Formula & Space group & Method & Volume per atom [Å³/atom] \\
\hline
Co4FeIn5 & P4/mmm, #123 & DFT (r2SCAN) & 15.6 \\
CdGaAlTe4 & I-4 & DFT (r2SCAN) & 32.9 \\